Computed values

- (010)-oriented TlTaSe₃ surface [#62], t_film = 3.6 Å: DFT (PBEsol) electron affinity (EA) 5.15 eV